α-cristobalite SiO2(101) with 4.9 single silanols per nm², band of the antisymmetric C-H stretch of CH3 bonded to N (the higher in wavenumber of 2 such; 6 modes per cell) at the reacting site after the step Ge-O-H* + Hf(NMe2)4 → Ge-O-Hf(NMe2)3* + HNMe2 (earlier: GeCl4 binds at O-H and loses Cl as HCl, then H2O replaces the grafted group's Cl with OH, releasing HCl (three times)), 1.6 nm² cell
functional: r2SCAN+rVV10
remark: such values missed their lab check in r2SCAN+rVV10; the product may have lower forms
harmonic wavenumber (intensity-weighted mean): 3063 cm-1
anharmonic wavenumber (Morse estimate): 2932 cm-1
harmonic wavenumber with D in place of H: 2266 cm-1